First-principles data

formula, symmetry, case, method, remark, energy of substitution [eV]
monoclinic MnCrF5, C2/c, "Ga_Mn, sublattice concentration 1/4", PBEsol, -, 0.68
rock-salt ScSe, -, "Pd_Sc, sublattice concentration 1/16", HSE06, doubtful, 0.52
hexagonal YbCuSb, P63/mmc, "Pd_Cu, sublattice concentration 1/8", PBEsol, -, -0.90
tetragonal PdAgTl2Cl6, I4/m, "Cd_Tl, sublattice concentration 1/6", r2SCAN, -, -0.01
Rb₂Mo₃As₃, #187, "substitutional K on the Rb site (site 1 of 2), substitution level 1/8", BEEF-vdW, -, 0.09
D022 NbAl3, I4/mmm, "Sn_Al (site 2 of 2), sublattice concentration 1/27", HSE06, doubtful: it includes the strain energy of another functional's geometry, 1.12
1T-TiTe2, P-3m1, "Sb_Ti, sublattice concentration 1/9", r2SCAN+D3(BJ)-ATM, -, 2.79
triclinic In2PSb, P1, "Ge_Sb (site 2 of 2), sublattice concentration 1/9", PBEsol, doubtful, 0.74
monoclinic MgTi5N6, C2/m, "Mo_Ti (site 3 of 3), sublattice concentration 1/15", HSE06, doubtful: it includes the strain energy of another functional's geometry, 2.95
cubic Rh7Ga, Fm-3m, "Si_Ga, sublattice concentration 1/4", PBEsol, -, -0.40
orthorhombic W3CoB3, Cmcm, "Mo_W (15-fold site), sublattice concentration 1/18", OFR2, doubtful: it includes the strain energy of another functional's geometry, -0.20
1T-TiS2, P-3m1, "Sb_S, sublattice concentration 1/18", LDA, -, 2.15
monoclinic Y5TiN6, C2/m, "S_N (site 1 of 2), sublattice concentration 1/18", PBEsol, -, 0.55
Ti3AlC2 MAX phase, -, "P_C, sublattice concentration 1/16", r2SCAN, -, 1.24
tetragonal MoCuAl4, P4/mmm, "Fe_Cu, sublattice concentration 1/4", HSE06, -, 0.92
Ti2ZnN MAX phase, -, "F_N, sublattice concentration 1/8", MS-PBEl, doubtful: it includes the strain energy of another functional's geometry, 1.34
cubic Cu3SbSe4, P-43m, "P_Se, sublattice concentration 1/16", vdW-DF-cx, doubtful: it includes the strain energy of another functional's geometry, 0.64
G-phase MnAl12, -, "Ag_Mn, sublattice concentration 1/4", r2SCAN+rVV10, doubtful, 2.02
tetragonal TiCu3Zn4, P4/mmm, "Mn_Cu (site 2 of 3), sublattice concentration 1/12", BEEF-vdW, doubtful: it includes the strain energy of another functional's geometry, 0.02
tetragonal YAg2Si2, I4/mmm, "Sr_Y, sublattice concentration 1/5", r2SCAN, -, 0.61
triclinic SnGe2Si4, P1, "Sb_Sn (next to 1 Ge, 1 Si and 2 Sn), sublattice concentration 1/4", PBEsol, -, 0.43
kesterite-type Cu2ZnSnS4, -, "Be_Zn, sublattice concentration 1/4", SevenNet-0 (machine-learned potential), -, -0.45
trigonal Pd2Si, P31m, "Mn_Pd (11-fold site), sublattice concentration 1/18", PBEsol, -, 1.18
cubic Ti6PdAu, Pm-3, "Pt_Pd, sublattice concentration 1/4", MACE-MPA-0 (machine-learned potential), -, -1.25